Simulation summary

According to DFT-r2SCAN, an H atom (of a hydroxyl; nearest O at 0.991 and 1.71 Å; its O has Ga at 1.87 Å (which has 4 O), In at 2.21 Å (6 O)) at interstitial H (charge +1; as a hydroxyl; nearest metals Ga at 2.4 Å, Ga at 2.5 Å, In at 2.5 Å, In at 2.6 Å and Zn at 3.3 Å) in InGaZnO4 (amorphous) (remark: such values missed their lab check, which had only other elements; a learned potential made the glass) has a quadrupole coupling C_Q of ²H of 0.209 MHz and a field-gradient asymmetry η of 0.13.